DFT results

We ran r²SCAN on r²SCAN+rVV10 geometries on a Cl atom (bonded to Hf, and to Hf of the surface) of intact adsorbed HfCl4 on hydroxylated m-HfO₂(1̄11) surface with terminal OH, bridging OH and H₂O coverages of 2.3, 2.3 and 2.3 nm⁻² (at a coverage of 0.76/nm²) (remark: a bond of the surface opens) and found that its Bader charge of Cl (ground state) is -0.69 e, its Bader charge of Cl (with the core hole, counting its charge) is 0.01 e and its adsorbate's gain of Bader electrons with the core hole (which overstates the charge transfer) is 0.19.